- Tl2Ta2(HP5O16)(PO4)2 in P21/m: r2SCAN electrons per atom (filled shells, Tl 6s) 1.9, band centre from the valence band top (filled shells, Tl 6s) -1.63 eV, electrons per atom (filled shells, Tl 6p) 0.5, band centre from the valence band top (filled shells, Tl 6p) -3.19 eV, electrons per atom (filled shells, Ta 5d) 2.3, band centre from the valence band top (filled shells, Ta 5d) -5.55 eV
- Pu4Sn3O4 in I4/mmm: r2SCAN electrons per atom (filled shells, Sn 5p) 2.6, band centre from the Fermi level (filled shells, Sn 5p) -2.07 eV, electrons per atom (filled shells, O 2p) 4.6, band centre from the Fermi level (filled shells, O 2p) -5.26 eV
- K4U5O15(TeO3)2 in P-1: r2SCAN electrons per atom (filled shells, K 3p) 6.0, band centre from the valence band top (filled shells, K 3p) -11.56 eV, electrons per atom (filled shells, U 6d) 1.7, band centre from the valence band top (filled shells, U 6d) -3.44 eV, electrons per atom (filled shells, U 5f) 2.5, band centre from the valence band top (filled shells, U 5f) -2.03 eV
- ScMnGa5 in P4/mmm, tetragonal: r2SCAN electrons per atom (filled shells, Sc 3d) 2.1, band centre from the Fermi level (filled shells, Sc 3d) -2.32 eV, electrons per atom (filled shells, Mn 3d) 5.8, band centre from the Fermi level (filled shells, Mn 3d) -2.40 eV, electrons per atom (filled shells, Ga 4s) 1.1, band centre from the Fermi level (filled shells, Ga 4s) -6.55 eV
- BaSrH2Cl2 in P4mm, tetragonal: r2SCAN electrons per atom (filled shells, Ba 5p) 6.0, band centre from the valence band top (filled shells, Ba 5p) -10.94 eV, electrons per atom (filled shells, H 1s) 1.7, band centre from the valence band top (filled shells, H 1s) -0.24 eV, electrons per atom (filled shells, Cl 3p) 5.8, band centre from the valence band top (filled shells, Cl 3p) -2.33 eV
- Sr6BiO8 in Fm-3m: r2SCAN electrons per atom (filled shells, Bi 6s) 1.5, band centre from the Fermi level (filled shells, Bi 6s) -9.62 eV, electrons per atom (filled shells, Bi 6p) 1.4, band centre from the Fermi level (filled shells, Bi 6p) -4.61 eV, electrons per atom (filled shells, O 2p) 5.3, band centre from the Fermi level (filled shells, O 2p) -2.78 eV
- FePd5Zn2 in Pbam: r2SCAN electrons per atom (filled shells, Fe 3d) 6.4, band centre from the Fermi level (filled shells, Fe 3d) -4.07 eV, electrons per atom (filled shells, Pd 4d) 9.5, band centre from the Fermi level (filled shells, Pd 4d) -3.00 eV, electrons per atom (filled shells, Zn 3d) 10, band centre from the Fermi level (filled shells, Zn 3d) -7.18 eV
- Ca3GeN3 in R-3, rhombohedral: r2SCAN electrons per atom (filled shells, Ge 4s) 1.1, band centre from the valence band top (filled shells, Ge 4s) -9.98 eV, electrons per atom (filled shells, Ge 4p) 1.6, band centre from the valence band top (filled shells, Ge 4p) -3.81 eV, electrons per atom (filled shells, N 2p) 4.7, band centre from the valence band top (filled shells, N 2p) -2.19 eV